First-principles data

## CsKSiH6 (F-43m)
DFT-PBEsol results
energy of formation: -0.22 eV per atom

## Ba3Bi4Sc2 (C2/m, No. 12), (010) slab, 4.9 Å film
PET-OMat-S (machine-learned potential) results
surface energy: 0.46 J/m²

## CoIrRu2 (P-6m2, No. 187), (11-20) slab, 4.0 Å film
DFT-r2SCAN results
mean distance to the nearest neighbour: 2.462 Å
distance between the film's outermost nuclei: 2.565 Å
shortest distance between two atoms: 2.329 Å

## CuLaO2 (P63/mmc, No. 194), Ni-on-Cu substitution, 1 in 8
DFT-PBEsol results
net spin moment of the cell: 1 μB
largest spin moment on one atom: 0.832 μB

## Hg2MgSSe2 (Cmc21, No. 36), (010) slab, 10.9 Å film
DFT-r2SCAN results
ionization potential: 5.92 eV

## In2ZrTe3 (C2/m), (010) surface, 19.2 Å film
PET-OMat-S (machine-learned potential) results
surface energy: 0.42 J/m²

## Ta3NbC (C2/m), (110) surface, 6.3 Å film
r2SCAN+SOC results
remark: doubtful: it includes the strain energy of another functional's geometry
surface energy: 3.29 J/m²

## Al3Cr (I4/mmm, No. 139), W-on-Cr substitution, 1 in 8
r2SCAN+rVV10 results
substitution energy: 0.30 eV

## C4Hf3Mo3Nb2 (P3m1, No. 156)
DFT (LDA) results
density of states within about 0.4 eV of the Fermi level: 0.719 states/eV per atom

## BiLaLi2Se4 (P2/m, No. 10), Cl-on-Se substitution (next to 2 Bi, 1 La and 3 Li), 1 in 16
r2SCAN+D3(BJ) results
remark: doubtful
substitution energy: -0.15 eV

## pseudobrookite-type O5Sc2Ti, (010) slab, 10.2 Å film
SOGGA results
electron affinity: 3.57 eV

## Cl6Mn2Pb (P-31m, No. 162), (11-20) slab, 12.9 Å film
HISS results
net moment: 1.11 μB per atom

## Cs2InBiI6 (R-3)
DFT-PBEsol results
hole mass (harmonic mean over directions): 0.058 m_e

## LaPd4Zn8 (C2/m, No. 12)
DFT-r2SCAN results
lattice constant a: 10.31 Å
lattice constant b: 8.795 Å
lattice constant c: 5.419 Å

## Cs2H4Pd (P42/mnm, No. 136)
BLYP results
bulk modulus: 10 GPa

## CoLaSr (Cmcm, No. 63)
DFT-HSE06 results
density of states within about 0.2 eV of the Fermi level: 0.718 states/eV per atom

## Nb4Sn3 (I4/mmm, No. 139)
PET-OMat-S (machine-learned potential) results
lowest optical phonon at the zone centre (negative if imaginary): 67.29 cm⁻¹

## NiSiTh (I41md, No. 109), (110) slab, 5.7 Å film
DFT (LDA) results
work function: 3.77 eV

## Ni2Ti2Zn3 (R-3m, No. 166)
DFT-HSE06 results
density of states within about 0.2 eV of the Fermi level: 0.297 states/eV per atom

## Bi8Te3SeS2 (Pm)
r2SCAN+D3(BJ) results
volume: 32.1 Å³ per atom

## MgSe2TeZn2 (P3m1, No. 156), neutral vacant Zn site (site 2 of 4), 48-atom cell, from the pure elements
r2SCAN+D4+SOC results
remark: doubtful
defect formation energy: 2.89 eV

## Mg2Y2Cu (Ibam), (100) surface, 12.7 Å film
DFT-r2SCAN results
surface energy: 1.19 J/m²

## GeO3Sn (Cmcm, No. 63)
rev-vdW-DF2 results
volume: 12.6 Å³ per atom

## In2Sc9Zr (P4/mmm, No. 123)
DFT-HSE06 results
elastic constant C33: 89.90 GPa
elastic constant C44: 47.87 GPa
Poisson's ratio (Hill average): 0.272